DFT results

r2SCAN gives Ru4Cu (space group Immm) (-1.2% biaxial strain in the (001) plane) an atomic volume of 13.1 Å³/atom.